First-principles data

| Crystal | Symmetry | Theory | Theoretical band gap [eV] |
|---|---|---|---|
| HfZrSiP | R3m | PBEsol+SOC | 0.00 |